Simulation summary

vapor-phase ligand metathesis of WH(O)2Cl with BH3 giving WH2(O)2 and BH2Cl by collision-limit rate theory on CCSD(T)//ωB97X-D3(BJ) (remark: not checked against measurements; no saddle was found, and the real rate may be far lower; the pair may be trapped as a complex) → log10 of an upper bound on the rate constant in cm³ molecule⁻¹ s⁻¹ (100 °C, high-pressure limit) -17.0, log10 of an upper bound on the rate constant in cm³ molecule⁻¹ s⁻¹ (200 °C, high-pressure limit) -15.3, log10 of an upper bound on the rate constant in cm³ molecule⁻¹ s⁻¹ (300 °C, high-pressure limit) -14.2, log10 of an upper bound on the rate constant in cm³ molecule⁻¹ s⁻¹ (400 °C, high-pressure limit) -13.4
OH-terminated m-HfO2(-111) (terminal OH: 2.3 nm⁻², bridging OH: 2.3 nm⁻²), O atom (in C4FeO4; bonded to C; one of 2 alike) of the adsorbed product of the step Fe(CO)5 → Fe(CO)4* + CO, at a coverage of 0.76/nm² by r2SCAN ΔSCF on r2SCAN+rVV10 geometries (remark: not checked against measurements; the product may have lower forms; less sure, as electrons probably drifted into a level that the hole pulls down) → core-level O 1s binding-energy shift (relative to O bonded to C in gaseous Fe(CO)5, a mean over 5 such atoms) -1.44 eV, final-state (screening) part of the O 1s shift (relative to O bonded to C in gaseous Fe(CO)5, a mean over 5 such atoms) -1.04 eV
P21/c monoclinic phase of Hf0.25Zr0.75O2 with Sc dopants at 12.5% of cation sites and charge-neutralizing O vacancies at 3.12% of sites, no applied stress, one SQS realization with cell contents Zr21Hf7Sc4O62 by DFT-LDA (remark: not checked against measurements) → energy relative to the polar Pca21 phase -32.4 meV per formula unit
H-containing amorphous SiOCN (11 at.% H, simulated as Si40O40N18C10H14), reaction Si-N + HBr → Si-Br + H-N of one molecule with one Si-N bond, reaction at the bond whose TS lies lowest of those examined by PBE0-D3(BJ) on r2SCAN+rVV10 geometries (remark: barely checked against measurements; the glass is a bond-switching model; probably about 0.2 eV too low, to judge by coupled cluster on molecules; the attacked bond doesn't fully break) → activation barrier (from the molecule's lowest state beside the bond) 0.50 eV
monoclinic ZrO2, Ga(Zr)-Ta(Zr) associate, charge +1, spin 1/2, about C1 symmetry, nucleus: O with 1 Ga at 1.91 Å and 2 Zr at 2.04 to 2.15 Å, 2.74 Å from the atom with the most spin by r2SCAN on HSE06 geometries (remark: a lower, rearranged state exists) → quadrupole coupling eQVzz/h of ¹⁷O -2.17 MHz, net spin on the atom (in its Voronoi cell) 0.037 electrons
amorphous In-Zn oxide (In:Zn = 2:1), O atom (bonded to 3 In and 1 Zn; 3.60 Å from the defect) at interstitial H (charge -1; as H on metal; nearest metals Zn at 1.7 Å, In at 1.9 Å, Zn at 2.8 Å, Zn at 3.0 Å and Zn at 3.4 Å) by LAK on r2SCAN geometries (remark: such values missed their lab check; a learned potential made the glass; usually not the lowest form at this charge; includes a lasting rearrangement of the glass) → quadrupole coupling C_Q of ¹⁷O 2.82 MHz
CH3CHCHCH2* dissociation to CH2CHCHCH2* + H* at the (100) surface of rhodium by harmonic transition-state theory on RPBE//rev-vdW-DF2 → log10 of the forward rate constant in s⁻¹ (200 °C) 8.5, log10 of the forward rate constant in s⁻¹ (300 °C) 9.1, log10 of the forward rate constant in s⁻¹ (400 °C) 9.6, log10 of the backward rate constant in s⁻¹ (300 °C, per site at unit coverages) 6.6
Al-Re compound Al6Re (#63), 0.2 at.% Al-rich by PBEsol + dilute-defect thermodynamics (remark: the same calculation in r2SCAN missed its lab check on diffusion in compounds; a lower path may exist; may not be converged with the cell's size) → effective activation energy at 300 °C of diffusion by the Re vacancy, formation plus migration (along b) 4.18 eV
BeO (P63mc), wurtzite structure, in tension along [10-10], other stresses relaxed by r²SCAN → transverse strain (perpendicular to the load and to [-12-10], at 1% tensile strain) -0.1 %, transverse strain (perpendicular to the load and to [-12-10], at 2.5% tensile strain) -0.4 %, transverse strain (perpendicular to the load and to [-12-10], at 5% tensile strain) -0.8 %, transverse strain (perpendicular to the load and to [-12-10], at 7.5% tensile strain) -1.2 %, transverse strain (perpendicular to the load and to [-12-10], at 10% tensile strain) -1.6 %, transverse strain (perpendicular to the load and to [-12-10], at 12.5% tensile strain) -1.9 %
gaseous As(O)H, name: hydridooxoarsenic by binary-encounter-Bethe (BEB) theory on G0W0 levels//ωB97X-D3(BJ) (remark: not checked against measurements) → electron energy at the peak of the ionization cross section 74 eV
substitutional F at the O site in a-InGaZnO with In:Ga:Zn = 1:3:6, average over sites by DD-PBE0 (remark: a learned potential made the glass; not checked against measurements; a lower hop is often missed; one hop doesn't show how mobile it is) → lowest single-hop barrier (charge +1, F moves to another place) 1.39 eV
nickel silicide (NiSi) (#62), vacancy-mediated bismuth diffusion, replacing silicon, paired with a silicon vacancy, b the shortest and c the longest axis by r²SCAN (remark: not checked against measurements) → solute-vacancy binding energy (positive if they attract) 0.72 eV
Al(CH3)3 adsorbed on Al/Sc-terminated Al3Sc(111) precovered with 8.6 CH3 per nm², 1.16 nm² cell by r2SCAN+rVV10//rev-vdW-DF2 (remark: the same calculation in rev-vdW-DF2 missed its lab check on clean surfaces; it binds differently on the clean surface) → change in adsorption energy from the clean surface (positive if weaker) 0.51 eV
shorted MIM capacitor with a wurtzite Al0.67Sc0.33N(0001) dielectric and Mo(110) electrodes, 8 cation planes thick, ordered alloy with zigzag chains of the rarer cation, bcc Mo strained to fit the film, abrupt single-domain model, with Nb in place of the metal of the electrode's first plane at its top interface, polarized toward the top interface, at the interface that the polarization points away from by r2SCAN+rVV10 (remark: not checked against measurements) → distance from the film's outermost cations to the electrode's first plane 2.55 Å, buckling of the electrode's first plane 0.29 Å, Bader charge of the nearer half of the electrode 3.39 e/nm², mean Bader charge of the film's outermost N -2.01 e, greatest height of the film's N beyond its outermost cations 0.86 Å
non-crystalline In–Ga–Zn oxide with [In]:[Ga]:[Zn] = 1:2:1, O atom (bonded to 2 Ga and 1 Zn; 3.72 Å from the defect) at an O vacancy holding one H (charge +1; as H on metal; the missing O was bonded to 1 In, 1 Ga and 1 Zn; nearest metals Ga at 1.8 Å, Zn at 2.3 Å, In at 2.6 Å, Ga at 3.2 Å and Zn at 3.3 Å) by r²SCAN (remark: not checked against measurements; a learned potential made the glass; without the cell's charged background, about 0.2 eV higher per unit of positive charge; with the core hole its sign may differ) → initial-state O 1s binding-energy shift (relative to its element's mean in the defect-free film) 0.18 eV, initial-state O 1s binding-energy shift (relative to the same atom without the defect) 0.04 eV
HF adsorbed on the Si-terminated Mo3Si(110) surface pre-covered by 14.8 F nm⁻², 1.35 nm² surface supercell by rev-vdW-DF2 (remark: the surface itself rearranges; the layer rearranges into a lower form than its reference; may include a further rebuilding of the surface) → F-H bond length within the adsorbate 0.94 Å